Calculated properties

Ru [Fm-3m], (311) surface, 6.9 Å film | optB88-vdW (remark: doubtful: it includes the strain energy of another functional's geometry) | E_surf: 3.12 J/m2
cubic Li3Ag [No. 225] | AM05 | enthalpy of formation: -0.12 eV/atom
Ga3SbS4 [I4/mmm], (100) surface, 8.2 Å film | DFT (LDA) | computed VBM–CBM gap: 0.00 eV
ZnSb2O6 [P42/mnm], (001) surface, 9.3 Å film | DFT (PBEsol) | valence band maximum below the vacuum level: 7.34 eV
rhombohedral Sn3Si5 [No. 146] | DFT (LDA) (remark: doubtful: it includes the strain energy of another functional's geometry) | enthalpy of formation: 0.26 eV/atom
GaAlN2 [Cm], O substituting for N (site 4 of 6), 1 in 18 | DFT (PBE) | energy of substitution: -0.57 eV
monoclinic Ba2LaNbO6 [No. 12], neutral O vacancy (3-fold site), 30-atom supercell, referenced to the pure elements | MACE-MPA-0 (machine-learned potential) | formation energy E_f: 5.31 eV
orthorhombic NbMo3Se8 [No. 25] | PBE+D3(BJ) | computed VBM–CBM gap: 0.00 eV
CuPN2 [I-42d], (110) surface, 4.6 Å film | PBE+D4 | computed VBM–CBM gap: 1.38 eV
tetragonal Si5CGe4 [No. 119], Ga replacing Si (site 3 of 3), dopant: Ga, 10% | DFT (PBEsol) (remark: doubtful) | near-Fermi-level density of states (DOS, window half-width ≈ 0.4 eV): 0.157 states/eV per atom
monoclinic In3Se2S [No. 8], isolated sheet, 1 layer thick | PBE+D3(BJ) | electron affinity χ: 4.40 eV
rhombohedral Cd2AsBr [No. 160] | PBE+D3(BJ) | enthalpy of formation: -0.32 eV/atom
trigonal InAlN2 [No. 156], C replacing N (next to 4 Al), dopant: C, 25% | r2SCAN+rVV10 (remark: doubtful: the moment doesn't fit the electron count, so bands are partly filled on this k-mesh) | computed highest occupied to lowest unoccupied eigenvalue gap: 0.000 eV
WMoS2Se2 [Cm], sheet, 2 layers | PBE+D3(BJ) | energy of cleavage: 0.58 J/m2
GeSi4C [P3m1] | PET-MAD-S 1.6 (machine-learned potential) | K0: 98 GPa
monoclinic KReO4 [No. 15], neutral H at an interstitial site, cell size N_atoms = 24 | PBE0@PBE | computed width of the largest electronic gap close to EF: 3.100 eV | computed highest occupied to lowest unoccupied eigenvalue gap: 2.819 eV | total spin magnetic moment of the cell: 1 μB | maximum spin magnetic moment on a single atom: 0.578 μB
orthorhombic FeScInS4 [No. 74] | MACE-MPA-0 (machine-learned potential) | Voigt–Reuss–Hill shear modulus: 25.31 GPa | isotropic Young's modulus in the Voigt–Reuss–Hill (VRH) scheme: 68.45 GPa | maximum phonon frequency at Γ (simulation cell): 307.2 cm-1 | excess enthalpy over a mechanical mixture of Fd-3m FeIn2S4 and Fd-3m FeSc2S4: 21.26 meV per atom | Hill-averaged Poisson ratio: 0.352 | vL (polycrystal): 5.381 km/s
rhombohedral Ca3La3Pb2 [No. 166], neutral La vacancy, cell size N_atoms = 32 | DFT (r2SCAN) | mean outward displacement of first-shell atoms from the defect site: -0.166 Å | greatest distance moved by any host atom: 0.391 Å
ZrSeTe, Y replacing Zr in a sheet, dopant: Y, 14.3% | DFT (PBEsol) | near-Fermi-level density of states (DOS, window half-width ≈ 0.4 eV): 0.196 states/eV per atom
orthorhombic HfTiN2 [No. 59], neutral Hf vacancy, cell size N_atoms = 32 | DFT (r2SCAN) | mean outward displacement of first-shell atoms from the defect site: 0.064 Å | greatest distance moved by any host atom: 0.102 Å
trigonal SiSSe [No. 156] | hybrid DFT (HSE06) | computed min. direct gap: 2.251 eV
monoclinic In2Ga3As5 [No. 5] | MACE-MPA-0 (machine-learned potential) | enthalpy of formation: -0.29 eV/atom
trigonal In4Se3S [No. 156], Cd replacing In (site 2 of 4), 1/16 substitution | PBE+D3(BJ) | computed highest occupied to lowest unoccupied eigenvalue gap: 0.000 eV
PtSSe [P-3m1], Br substituting for S, 1 in 8 | PBE+D3(BJ) | energy of substitution: 0.62 eV
InGaAl2N4 [I-4], neutral In-on-Ga antisite, 40-atom cell | HSE06+D3(BJ) | computed width of the largest electronic gap close to EF: 3.247 eV | computed highest occupied to lowest unoccupied eigenvalue gap: 3.247 eV
half-Heusler TaRuSb, Mn replacing Ru, 1/8 substitution | DFT (PBEsol) | cell length a: 6.102 Å | average nearest-neighbor distance at the 8-coordinate dopant site: 2.584 Å | atomic volume change ΔΩ/Ω0: -1.036 %
tetragonal CaO [No. 139], Na replacing Ca, biaxial ε∥ = +3% on (001), doping level 1/16 | DFT (r2SCAN) (remark: doubtful: the moment doesn't fit the electron count, so bands are partly filled on this k-mesh) | computed width of the largest electronic gap close to EF: 4.215 eV | computed highest occupied to lowest unoccupied eigenvalue gap: 0.000 eV; vs observed: undoped CaO (Fm-3m): band gap = 6.9 eV (direct, optical)
Pd, (001) film, about 14 Å thick, with Rh for the outermost Pd | DFT (PBE) | computed VBM–CBM gap: 0.00 eV
rhombohedral B2CTe [No. 160], isolated sheet, 4-layer slab | DFT (LDA) | near-Fermi-level density of states (DOS, window half-width ≈ 0.2 eV): 0.237 states/eV per atom
monoclinic In4Ga2P3As3 [No. 8] | DFT (PBEsol) (remark: doubtful: the gap is so narrow that the bands may be inverted) | reciprocal of the direction-averaged inverse hole effective mass: 0.054 m₀
η-W3Mn3C, neutral Mn vacancy (12-fold site), cell size N_atoms = 28 | DFT (PBEsol) | mean outward displacement of first-shell atoms from the defect site: -0.023 Å | greatest distance moved by any host atom: 0.088 Å
monoclinic AlB3N3P (010) [No. 8], film 7.0 angstroms in thickness | PET-MAD-S 1.6 (machine-learned potential) | E_surf: 1.08 J/m2